r2SCAN run on Pd4AuHgAs (P4/mmm) finished: unscreened Drude ħω_p = 4.24 eV, minimum unscreened ħω_p over polarizations = 4.07 eV, plasmonic quality factor −ε1/ε2 at 633 nm = 0.29, solar energy absorption of an opaque layer = 39 %, visible light transmission (VLT) through a 10 nm film = 24 %, spectral extent of optical hyperbolicity = 0.00 eV